DFT results

When double perovskite Ba2YSbO6 is calculated with r2SCAN, the crystal density is 6.44 g/cm3, the formation energy with respect to competing phases is -110 meV/atom and the cohesive energy is 5.73 eV/atom. We ran vdW-DF3-opt2 on monoclinic InGa2Te3 in C2/m and found that its crystal density is 5.51 g/cm3 and its formation energy with respect to competing phases is 18 meV/atom.